- ZnxCd1−xSe (x = 0.0625)–Hg0.6875Cd0.25Mg0.0625Se heterointerface on Zn0.125Cd0.875Se(001): HSE06 + SOC conduction band offset Ec(second layer) − Ec(first layer) -0.756 eV, valence band offset Ev(first layer) − Ev(second layer) -0.349 eV, theoretical Eg(first layer) 1.41 eV, theoretical Eg(second layer) 0.303 eV